{"formula": "solid Al(C5H7O3)3 (C5H7O3 has SMILES COC(=O)C=C(C)[O-])", "case": "molecular solid, space group: P-1, formula units per primitive cell: 2", "xc": "r²SCAN-D4//rev-vdW-DF2", "remark": "the same calculation in rev-vdW-DF2 missed its lab check on differences between like compounds; melting and decomposition are ignored; this method overstates metal-organics' vapor pressures, on average over tenfold; a very soft mode may overstate the entropy and pressure", "log10 of the vapor pressure in Pa (25 °C)": -1.9, "log10 of the vapor pressure in Pa (75 °C)": 1.4, "log10 of the vapor pressure in Pa (125 °C)": 3.8, "log10 of the vapor pressure in Pa (175 °C)": 5.6, "sublimation temperature at a vapor pressure of 1 Torr [K]": 363}
{"formula": "tetragonal (P42/nmc) HfO2 with Sc on 12.5% of the cation sites and compensating vacancies on 3.12% of the O sites", "case": "clamped to the polar phase's (111) plane at +2% biaxial strain, in its own lowest orientation, one quasi-random Hf28Sc4O62 cell", "xc": "r²SCAN+rVV10", "remark": "the tetragonal cell is distorted, and is tetragonal only on average", "volume per cation site [Å³]": 33.29, "mean in-plane stress (positive if tensile) [GPa]": 2.6}
{"formula": "decomposition of surface-bound SiHBr3 to surface-bound SiBr3 and hydrogen adatom on W(110)", "xc": "optB88-vdW//rev-vdW-DF2", "remark": "not checked against measurements", "reaction energy (each species adsorbed separately) [eV]": -2.08}
{"formula": "the gas-phase reaction HfMe4 + H2O → HfMe3(OH) + CH4", "xc": "CCSD(T)//PBE0-D3(BJ)", "remark": "not checked against measurements; a structure keeps a stray imaginary mode; the reactants first form a complex; the barrier from the reactants' complex may be much higher", "activation enthalpy at 298 K (one step, from separated reactants) [kJ/mol]": -11.8}
{"formula": "IrO2", "sg": "P42/mnm", "case": "fluorine trapped by the oxygen vacancy, F neighbouring 3 Ir and 1 O, vacancy creation included, F from HF precursor giving off H2, O removed to its elemental phase", "xc": "PBEsol on rescaled r²SCAN geometries", "remark": "not checked against measurements", "solution energy (without zero-point energy) [eV]": 3.35, "solution energy (with zero-point energy from r2SCAN) [eV]": 3.31}
{"formula": "a-HfO2 (6.7 OH/nm²)", "case": "reaction [C4H10N]* + HfCp(NMe2)3 → NMe2* + [C4H10N]Hf(C5H5)(NMe2)2 (HfCp(NMe2)3 = (cyclopentadienyl)tris(dimethylamido)hafnium) at a full inhibitor layer of butylamine (bound by BuNH2 + OH* → C4H10N* + H2O; 4.2 per nm²), less one molecule per cell,, 10 Pa gas pressure, 1.19 nm² cell", "xc": "transition-state theory on ωB97M-V//r²SCAN+rVV10", "remark": "not checked against measurements; from a constrained structure, not a true saddle; in the adsorbed product the ligand only bridges to the surface; one patch of a glass that a learned potential made; the constraint may raise the top; with estimated vibrations", "log10 of the reverse rate constant in s⁻¹ (250 °C)": 8.8}
{"formula": "ZrHfO4", "sg": "Cmmm", "case": "interstitial copper atom (Cu_i), Δμi = 0 for all elements, relative to the elemental phases", "xc": "rev-vdW-DF2 with HSE06 band edges", "remark": "a lower state may be missing; not checked against measurements", "formation energy with Fermi level in mid gap [eV]": 1.80, "most stable charge with Fermi level in mid gap [e]": 1}
{"formula": "gaseous RhCp(SMe2)", "case": "name: (cyclopentadienyl)(dimethyl sulfide)rhodium", "xc": "B2GP-PLYP-D3(BJ)//ωB97X-D3(BJ)", "remark": "a ground state's spin is unsure", "electronic energy of the singlet relative to the triplet [eV]": -0.13}
{"formula": "formation of [Hf(H2NSO3)(OH)3(H2O)2] from [Hf(OH)4(H2O)2], H2NSO3⁻ and H⁺ in aqueous solution with release of H2O", "case": "ligand, in any protonation state: sulfamate", "xc": "r²SCAN-D4/SMD//B3LYP-D4 with no outer waters and a literature proton hydration energy", "remark": "not checked against measurements, and ωB97M-V/SMD's mean absolute error on binding constants is 8.1 log units", "log10 of the equilibrium constant at 25 °C": 6.6}
{"formula": "Σ5 (310)[001] symmetric tilt grain boundary in rutile TiO2", "xc": "hybrid DFT (HSE06)", "remark": "not checked against measurements; may depend on the cell's size", "work of separation [J/m²]": 0.56}
{"formula": "amorphous InGaZnO4 (cooled at 3 K/ps)", "case": "O atom (bonded to 2 In and 1 Ga; to 3 In and 1 Ga without the defect; 3.92 Å from the defect) at interstitial H (charge -1; as a hydroxyl; nearest metals Ga at 2.4 Å, Ga at 2.4 Å, Zn at 2.5 Å, In at 3.1 Å and In at 3.2 Å)", "xc": "DFT (r2SCAN)", "remark": "not checked against measurements; a learned potential made the glass; metals trap two of the electrons, and in HSE06 such forms are almost never as stable as charge +1; includes a lasting rearrangement of the glass; without the cell's charged background, about 0.2 eV higher per unit of positive charge; with the core hole its sign may differ", "initial-state O 1s binding-energy shift (relative to its element's mean in the defect-free film) [eV]": -0.68, "initial-state O 1s binding-energy shift (relative to the same atom without the defect) [eV]": -0.34}
{"formula": "GaP", "sg": "F-43m", "case": "slip by 1/6[11-2] on (111), in the glide set, under 3% tensile strain along the plane's normal, counting the work against that constant stress", "xc": "LDA on r²SCAN geometries", "remark": "not checked against measurements", "unstable stacking fault energy (relaxed only along the normal) [mJ/m²]": 1356, "fault energy after the whole slip (relaxed only along the normal) [mJ/m²]": 27.6}
{"formula": "a-Al2O3 (7.2 OH/nm²)", "case": "reaction [C6H6N]* + Mo(PhEt)2 → [C6H6N]Mo(PhEt)* + PhEt (Mo(PhEt)2 = bis(ethylbenzene)molybdenum) at a full inhibitor layer of aniline (bound by aniline + OH* → C6H6N* + H2O; 4.5 per nm²), less one molecule per cell,, cell footprint 1.11 nm²", "xc": "rev-vdW-DF2//r²SCAN+rVV10", "remark": "not checked against measurements; from a constrained structure, not a true saddle; one patch of a glass that a learned potential made; the constraint may raise the top; the slab has a lower form", "transition-state energy (relative to the separated reactants) [eV]": 3.13, "activation barrier (from the adsorbed state) [eV]": 3.91}
{"formula": "alpha-quartz SiO2", "sg": "P3221", "case": "vacancy-tin pair (Vac_O–Sn_Si), spin state with total moment 0 μB for defect charge +2 and 1 μB for defect charge +1", "xc": "HISS", "remark": "it has rearranged away from the named sites; one charge is never the lowest (negative U); an unsure charge correction; this method missed its lab check", "transition level above valence band (+2/+1) [eV]": 2.71, "transition level below conduction band (+2/+1) [eV]": 6.27}
{"formula": "HCS⁻ + H dissociation channel of electron attachment to an isolated H2CS molecule", "xc": "B2GP-PLYP-D3(BJ)//ωB97X-D3(BJ)", "remark": "not checked against measurements", "thermochemical threshold energy at 0 K [eV]": 3.05}
{"formula": "gas-phase reaction ZnH(SMe) → Zn + MeSH", "xc": "PBE0-D3(BJ)", "remark": "not checked against measurements", "activation enthalpy at 298 K (one step) [kJ/mol]": 242.2, "activation entropy at 298 K and 1 bar (one step) [J/(mol K)]": 3}
{"formula": "gaseous RhH(OAc)2⁺", "case": "doublet, cation of: bis(acetato)hydridorhodium", "xc": "ωB97X-D3(BJ)", "Hirshfeld charge on the Rh atom [e]": 0.79, "Hirshfeld charge on the lone H on the central Rh [e]": 0.09, "Hirshfeld charge on each acetato ligand [e]": 0.06, "Hirshfeld spin population on the Rh atom": 0.84, "Hirshfeld spin population on the lone H on the central Rh": -0.01, "Hirshfeld spin population on each acetato ligand": 0.09}
{"formula": "ClO3⁺ formation from gas-phase ClO3F (e⁻ + ClO3F → ClO3⁺ + F + 2e⁻)", "xc": "CCSD(T)//ωB97X-D3(BJ)", "remark": "not checked against measurements", "thermochemical threshold energy at 0 K [eV]": 13.62}
{"formula": "alpha-quartz GeO2", "sg": "P3121", "case": "interstitial H", "xc": "hybrid DFT (HSE06)", "remark": "the host's gap may be too narrow; not checked against measurements", "transition level above valence band (+1/-1) [eV]": 5.12, "transition level below conduction band (+1/-1) [eV]": 0.73}
{"formula": "otherwise H-covered InN(0001)", "case": "reaction H2(g) + CH3* → H* + CH4(g) (exchange with a surface group; the molecule's H atom bonds to the surface group's C atom, and the rest of the molecule stays on the surface) at a surface In atom, H on three top atoms in four, a neighbouring In bears H, 1.30 nm² cell", "xc": "r²SCAN+rVV10", "H-C distance at the transition state (a bond that the reaction forms) [Å]": 1.50, "H-H distance at the transition state (a bond that the reaction breaks) [Å]": 0.97, "In-C distance at the transition state (a bond that the reaction breaks) [Å]": 2.34, "lower bound on the transition state's imaginary frequency [cm-1]": 966}
{"formula": "neutral F atom interacting with a neutral Cl atom in vacuum", "case": "lowest-energy state found, ratio of the interatomic potential to the unscreened nuclear repulsion", "xc": "scalar-relativistic r²SCAN", "remark": "not checked against measurements", "screening function (0.35 Å apart)": 0.160, "screening function (0.4 Å apart)": 0.132, "screening function (0.45 Å apart)": 0.112, "screening function (0.5 Å apart)": 0.0957, "screening function (0.6 Å apart)": 0.0663, "screening function (0.7 Å apart)": 0.0427}
{"formula": "SiH2OCH(CH2N(CH3)2)(CH3) adsorbed on a nickel/silicon-terminated NiSi(111) slab", "xc": "rev-vdW-DF2", "net Bader charge on the adsorbate [e]": -0.16, "work function change on adsorption (one adsorbate per 1.16 nm²) [eV]": -1.59, "highest harmonic wavenumber of the adsorbate [cm-1]": 3066}
{"formula": "gas-phase reaction MoBr → Mo + Br", "xc": "a collision-limit estimate on r²SCAN-D4//PBE0-D3(BJ)", "remark": "not checked against measurements", "log10 of an upper bound on the high-pressure rate constant in s⁻¹ (200 °C)": -20.1, "log10 of an upper bound on the high-pressure rate constant in s⁻¹ (300 °C)": -14.1, "log10 of an upper bound on the high-pressure rate constant in s⁻¹ (400 °C)": -9.9}
{"formula": "gaseous NbI5", "xc": "PBE0-D3(BJ)", "shortest Nb-I distance (centre to ligand) [Å]": 2.640, "longest Nb-I distance (centre to ligand) [Å]": 2.694, "intrinsic atomic orbital charge on the central Nb [e]": 0.79, "Bader charge on the central Nb [e]": 1.79}